According to r²SCAN+D4, a Cl-for-Se substitution (next to 4 Zn) in monoclinic CdZn2Se2Te (Cm, No. 8) (substituted fraction x = 1/12) has a calculated largest spacing between adjacent energy levels near the Fermi level of 1.335 eV and a calculated gap between the highest occupied and lowest unoccupied levels of 0.000 eV. According to DFT-LDA, a (0001)-oriented slab of MnIr2Al4 (thickness t ≈ 13 Å (ordered-cell indices), Sn substitution at the outermost Al sites) has a magnetization M of 0.38 Bohr magnetons per atom. According to SCAN+rVV10, a Se-for-O substitution (6-fold site) in hexagonal La2O3 (P-3m1, No. 164) (substituted fraction x = 1/18) (remark: doubtful: it includes the strain energy of another functional's geometry) has a ΔE_sub of 3.12 eV. According to HISS, a (110)-oriented slab of TaPt5 (≈14-Å-thick layer, film plane {311} in the underlying cubic frame, outermost Pt exchanged for Pd) has a vacuum work function of 4.85 eV. According to HISS, the (001) surface of monoclinic ScSe2 (C2/m, No. 12) (15.7 Å thick film) has a calculated Eg of 1.91 eV. According to GGA-PBEsol, neutral H in an interstitial position in hexagonal Zr4SnC2Sb (P-6m2, No. 187) (supercell size: 32 atoms) has a DOS near EF (about ±0.4 eV) of 0.405 states/eV per atom. At the r²SCAN+SOC level, a Ge-for-C substitution (site 2 of 2) in orthorhombic Ti4C3O (Cmmm, No. 65) (substituted fraction x = 1/12) shows a DOS near EF (about ±0.4 eV) of 0.337 states/eV per atom. According to r²SCAN, Ba2Sr3In5Sn (P-6m2) has a cell parameter a of 6.196 angstrom and a unit-cell edge length c of 11.29 angstrom. At the r²SCAN level, a neutral Fe antisite on the Co site in tetragonal Hf2FeIr2CoGa2 (P-4m2, No. 115) (vs. pure elements, 32 atoms/cell) (remark: doubtful) shows an E_form of 0.75 eV. In experiments on CsH (Fm-3m), the band gap is 4.4 eV (at zero pressure). According to HSE, hexagonal CsH (P63/mmc, No. 194) has a calculated Eg of 3.09 eV. At the r²SCAN level, an Al-for-Ge substitution in tetragonal Sc4Ge2Sb (I-42d, No. 122) (substituted fraction x = 1/8) shows a cell parameter a of 8.471 angstrom, a unit-cell edge length c of 8.339 angstrom, a mean dopant-site bond length (CN = 8) of 2.937 angstrom and a relative variation of the volume per atom of 0.711 %. According to N12, a neutral Ni vacancy (site 1 of 2) in Ni2AuCu (I-4m2) (32-atom cell, from the pure elements) (remark: doubtful: it includes the strain energy of another functional's geometry) has an E_form of 1.06 eV.